{"compound": "CaIrFeGe2", "space_group": "I-4m2", "method": "PET-OMat-S (machine-learned potential)", "elastic constant C44 [GPa]": 52.90, "ν_H": 0.293, "longitudinal sound velocity v_l (polycrystalline) [km/s]": 4.592, "shear sound speed (polycrystalline) [km/s]": 2.484, "θ_D^el [K]": 317.4}
{"compound": "Ga5PAs4", "space_group": "Imm2", "system": "+3% biaxial strain in the (001) plane, other dimensions held", "method": "DFT (LDA)", "remark": "doubtful: the gap is so narrow that the bands may be crossed or inverted", "calculated band-gap energy [eV]": 0.14, "expt.": "unstrained GaP0.2As0.8 (alloy, F-43m): band gap = 1.65 eV (300 K, direct, electroreflectance)"}